VMnGa2 in F-43m; DFT (PBEsol); lowest optical phonon at the zone centre (negative if imaginary) 143.5 cm⁻¹
2H-tantalum(IV) telluride; rVV10 (remark: without LO-TO splitting); top optical phonon 205 cm-1
TaN2F4 in P-1, +3% uniaxial strain along [001]; rVV10; longest distance from N to its first shell of neighbours 1.104 Å; mean transverse strain -0.458 %
Mo2CuGa in Pmmm; DFT (PBEsol); energy of formation 0.09 eV/atom
GaBi (gallium bismide) in P4/nmm, on the lattice of InBi; DFT (PBEsol); density of states within about 0.4 eV of the Fermi level 0.450 states/eV per atom
PdNi2ZnCd2 in I4mm; r²SCAN+rVV10; volume 14.2 Å³/atom
In6PSb5 in C222, +2.25% shear strain between [100] and [010]; DFT (PBEsol); lowest optical phonon at the zone centre (negative if imaginary) 36.52 cm⁻¹
TiCuIn in P6_3/mmc; SevenNet-l3i5 (machine-learned potential); volume 16.8 Å³/atom
Cs4Na2Li2TeSe3 in Fmm2, at 3 GPa; WC; calculated band gap 2.47 eV
CdMgSeTe in I2_12_12_1; r²SCANh; calculated band gap 2.29 eV
Al2Se5 in C2/m, -2% uniaxial strain along [010]; HSE06+D3(BJ); volume 23.0 Å³/atom
CdI2-type silicon(IV) sulfide in P-3m1, +3% biaxial strain in the (0001) plane; r²SCAN+D3(BJ); lowest optical phonon at the zone centre (negative if imaginary) 237.8 cm⁻¹
L12 FePt3 in Pm-3m; r2SCAN meta-GGA (remark: not the ground state; without LO-TO splitting); top optical phonon 187 cm-1
AgZrSe2 in P-3m1; HSE06 hybrid DFT; elastic constant C13 55.32 GPa; elastic constant C33 107.2 GPa; elastic constant C44 15.90 GPa; Poisson's ratio (Hill average) 0.354; longitudinal speed of sound in a polycrystal 3.945 km/s; transverse speed of sound in a polycrystal 1.876 km/s
Ga4BAs5 in I-4m2, +2% uniaxial strain along [100], other dimensions held; revPBE0; calculated band gap 1.68 eV
LaWN3 (lanthanum tungsten nitride) in Cmcm; DFT (PBEsol); energy of formation -1.02 eV/atom
MnRh2Al3 in P4/mmm, -1.5% biaxial strain in the (001) plane; r2SCAN meta-GGA; lattice constant a 2.880 Å; lattice constant c 9.533 Å; density 7.175 g/cm³; mean distance to the nearest neighbour 2.572 Å; shortest distance from Mn to its first shell of neighbours 2.626 Å; longest distance from Mn to its first shell of neighbours 2.626 Å
MgCd3Zn2Se6 in P1; vdW-DF2; hole mass (harmonic mean over directions) 0.159 m_e; energy of mixing from Mg2ZnSe3 and Cd2ZnSe3 in the Cc structure 2.122 meV/atom
CsRbH2S2 in Pm, +1.5% biaxial strain in the (100) plane; HISS; lowest optical phonon at the zone centre (negative if imaginary) 33.40 cm⁻¹
MgZrAuZn in F-43m; MS2; density of states within about 0.2 eV of the Fermi level 0.400 states/eV per atom; mean Fermi velocity 5.816 10⁵ m/s
Ag2GeS2Te in Imm2; r²SCAN+D3(BJ); volume 24.8 Å³/atom
Cs4HgP2 in R-3m; DFT (PBEsol); volume 43.1 Å³/atom
In2Ga3P4Sb in R3m, -0.8% biaxial strain in the (0001) plane; HSE06 hybrid DFT; calculated smallest direct gap 0.370 eV; energy relative to the unstrained cell 1.522 meV/atom; mean in-plane stress, positive in tension -1.270 GPa
GeSi2 in I-4m2; GFN1-xTB (tight binding); volume 22.7 Å³/atom
Ba3Sb2O8 in R-3m, -1.2% biaxial strain in the (0001) plane; HSE06 hybrid DFT; lattice constant a 6.033 Å; lattice constant c 21.46 Å; density 5.769 g/cm³; mean distance to the nearest neighbour 2.040 Å; shortest distance from Sb to its first shell of neighbours 1.862 Å; longest distance from Sb to its first shell of neighbours 1.870 Å
CoNi2Ga in P4/mmm, -2% uniaxial strain along [001]; r2SCAN meta-GGA; density of states within about 0.2 eV of the Fermi level 0.595 states/eV per atom; mean Fermi velocity 2.853 10⁵ m/s; spin polarisation near the Fermi level -63.38 %; largest spin moment on one atom 1.795 μB; energy relative to the unstrained cell 1.933 meV/atom; uniaxial stress, positive in tension -2.640 GPa
Pt3Cd in Pm-3m; DFT-LDA; lowest optical phonon at the zone centre (negative if imaginary) 117.6 cm⁻¹
ZrTi2Al4 in I4/mmm; TM; density of states within about 0.2 eV of the Fermi level 0.733 states/eV per atom
HfZrN in Pmn2_1; r2SCAN meta-GGA; lattice constant a 3.267 Å; lattice constant b 5.469 Å; lattice constant c 5.282 Å; density 9.985 g/cm³; mean distance to the nearest neighbour 2.245 Å
BaSrSn2Te4 in P2/m; DFT (PBEsol); lowest optical phonon at the zone centre (negative if imaginary) 37.61 cm⁻¹
KAgTe in P-6m2; DFT-LDA (remark: doubtful: the gap is so narrow that the bands may be inverted); hole mass (harmonic mean over directions) 0.208 m_e
Mg4SSe2Te in P-4m2; DFT (PBEsol) (remark: without LO-TO splitting); top optical phonon 334 cm-1